First-principles data

When a (10-10) slab of Sc<sub>3</sub>Ru<sub>2</sub>PdIn<sub>3</sub> (space group P-62m) (t<sub>film</sub> = 19.8 Å) is calculated with PBEsol+DMFT, the largest lasting magnetic moment of any d shell in the paramagnetic regime is 0.086 μB, the largest instantaneous d-shell magnetic moment is 1.468 μB and the ratio of the quasiparticle effective mass to the band mass is 1.053. When a neutral Sb vacancy defect in YCd<sub>2</sub>SbO<sub>6</sub> (space group R3) (calculated in a cell of 40 atoms) is calculated with HSE06 hybrid DFT, the calculated E<sub>LUMO</sub> − E<sub>HOMO</sub> is 1.093 eV, the total magnetic moment per cell is 5 μB and the maximum site-projected spin moment is 0.828 μB. When a (11-20) slab of PdNiCu<sub>2</sub> (space group R-3m) (t<sub>film</sub> = 6.5 Å) is calculated with AM05, the electronic DOS in a window of about ±0.2 eV centered on the Fermi energy is 1.016 states/eV per atom, the DOS spin polarization near E<sub>F</sub> is -30.40 % and the maximum site-projected spin moment is 0.362 μB. We ran HSE06 hybrid DFT on CeU3B3C5 (space group Pmm2) (remark: doubtful: it includes the strain energy of another functional's geometry) and found that its formation energy from the elements is -0.47 eV atom⁻¹. We ran MACE-MPA-0 (machine-learned potential) on Hf<sub>3</sub>Pt<sub>2</sub>Ag<sub>3</sub> (space group P-62m) and found that its volume per atom is 19.3 Å^3/atom. We ran SCAN on AgBr<sub>3</sub> (space group R-3m) and found that its calculated energy gap is 0.47 eV. When a film with its surfaces parallel to the (001) planes of WPd<sub>4</sub> (thickness ≈ 8 Å, Ag substituted for the outermost Pd) is calculated with DFT-LDA, the electronic DOS in a window of about ±0.2 eV centered on the Fermi energy is 1.058 states/eV per atom. When a P substitutional on Hg in SnHgCu<sub>2</sub>Te<sub>4</sub> (space group #121) (1-in-4 replacement) is calculated with SevenNet-0 (machine-learned potential), the substitution energy is 1.16 eV.